## MgLaSn (I4/mmm), (100) surface, 4.5 Å film
r²SCAN+SOC results
remark: doubtful: it includes the strain energy of another functional's geometry
surface energy: 1.00 J/m²

## TlCuF3 (I4/mcm), (100) surface, 11.9 Å film
PBEsol results
density of states within about 0.2 eV of the Fermi level: 0.259 states/eV per atom

## UAs (Pm-3m), (110) surface, 14.6 Å film
LDA results
work function: 3.74 eV

## Mg3RhGa2 (Immm), (001) slab, 7.7 Å film
HISS results
remark: doubtful: it includes the strain energy of another functional's geometry
surface energy: 0.79 J/m²

## Ta5V5Si6 (Amm2), v(Ta)^{0} center (next to 5 Si, 6 Ta and 4 V), 32-atom cell, from the pure elements
r2SCAN results
formation energy: 2.92 eV

## Sr2HgP2 (Cmc21), Sb(P) center (8-fold site), 1 in 12
PET-OMat-S+D3(BJ) (machine-learned potential) results
substitution energy: 0.37 eV

## Au8In (C2/m), (100) slab, 12.9 Å film
LDA results
remark: doubtful
density of states within about 0.2 eV of the Fermi level: 0.312 states/eV per atom

## Ca2CdAsBi (Cmc21), (100) slab, 6.7 Å film
HSE06 results
electron affinity: 3.69 eV

## Mg2Sn5 (P4/mbm), (100) slab, 5.2 Å film
PET-MAD-S 1.6 (machine-learned potential) results
surface energy: 0.47 J/m²

## TaAu5 (C2/m), (100) slab, 17.9 Å film
HISS results
density of states within about 0.2 eV of the Fermi level: 0.342 states/eV per atom

## BaCuSbSe3 (P21/m)
HSE06 results
lattice constant a: 8.852 Å
lattice constant b: 4.174 Å
lattice constant c: 9.194 Å
density: 5.661 g/cm³
mean distance to the nearest neighbour: 2.753 Å
β of the conventional cell: 104.9 °

## IrNi5Zn4 (P4/mmm)
PBEsol results
density of states within about 0.2 eV of the Fermi level: 0.610 states/eV per atom

## Mg3Pb4S7 (R-3m), V(Mg)^{0} center (site 1 of 2), 42-atom cell, from the pure elements
LDA results
remark: doubtful: it includes the strain energy of another functional's geometry
formation energy: 3.89 eV

## Fe6PtPdNi2 (P4mm)
HSE06 results
density of states within about 0.2 eV of the Fermi level: 0.308 states/eV per atom
spin polarisation near the Fermi level: -31.28 %
largest spin moment on one atom: 3.501 μB

## RbBa2TaO5 (Immm)
HSE03 results
calculated smallest direct gap: 4.590 eV

## V3Mo3Al (P-1)
r2SCAN results
density of states within about 0.4 eV of the Fermi level: 0.778 states/eV per atom

## Zr2TiGeO8 (Cmmm), (100) surface, 9.9 Å film
PBEsol results
surface energy: 1.00 J/m²

## MoIr6Rh (P-6m2), V(Ir)^{0} center (site 2 of 2), 24-atom cell, from the pure elements
PET-OMat-S (machine-learned potential) results
formation energy: 2.02 eV

## Ta2W3 (P4/mmm), vanadium atom occupying a W lattice site (site 3 of 4), 1 in 24
PET-OMAD-S (machine-learned potential) results
substitution energy: -0.02 eV

## CdHg2S2Se (Cmc21), (010) slab, 7.3 Å film
SG4 results
remark: doubtful: it includes the strain energy of another functional's geometry
surface energy: 0.19 J/m²

## LaAl4 (I4/mmm), B(i)^{0} center, 25-atom cell
r2SCAN results
largest shift of a host atom: 0.342 Å

## CaAg11Zn (P-1), V(Ag)^{0} center (next to 9 Ag, 2 Ca and 1 Zn), 26-atom cell, from the pure elements
BEEF-vdW results
remark: doubtful: it includes the strain energy of another functional's geometry
formation energy: 0.47 eV

## CrIrPt2 (P4/mmm)
r2SCAN results
lattice constant a: 3.854 Å
lattice constant c: 3.882 Å

## ZrMnPt2 (I4/mmm), Al(Pt) center, 1 in 16
PBEsol+DMFT results
largest lasting moment of a d shell in the paramagnet: 3.578 μB
largest instantaneous moment of a d shell: 3.717 μB

## MgFe2 (P63/mmc), (10-10) slab, 8.3 Å film
PBEsol results
magnetic moment: 1.28 μB per atom

## Cs2AuCuSeS (P1)
PET-OMAD-S (machine-learned potential) results
bulk modulus: 16 GPa

## ZrCoGe (Pnma), (010) slab, 5.8 Å film
r²SCAN+rVV10 results
work function: 4.30 eV

## TaNbFe2B2 (Amm2)
HISS results
density of states within about 0.4 eV of the Fermi level: 0.196 states/eV per atom
spin polarisation near the Fermi level: -11.47 %
largest spin moment on one atom: 3.005 μB

## BaZrPd2Sb2 (P-3m1), (10-10) slab, 11.8 Å film
SOGGA results
calculated band gap: 0.00 eV

## Pd4Ni (I4/mmm), (001) slab, 9.3 Å film
vdW-DF-cx results
density of states within about 0.2 eV of the Fermi level: 1.625 states/eV per atom
spin polarisation near the Fermi level: -36.95 %
largest spin moment on one atom: 0.859 μB

## Cd3Ga2HfO8 (P1)
HSE06 results
calculated widest gap near the Fermi level: 2.697 eV
calculated gap between filled and empty levels: 2.697 eV

## BaPtIn3 (I4mm), (100) slab, 7.1 Å film
PET-OMat-S (machine-learned potential) results
surface energy: 0.59 J/m²